Calculations on interstitial H in In2SbAs in P-4m2 with a hydrogen-like model (on r2SCAN+rVV10's band mass) (remark: a hydrogen-like estimate) yield a depth ΔE of the deepest defect level from the closer of E_c and E_v of 0.00 eV and a donor level below the CBM of 0.00 eV.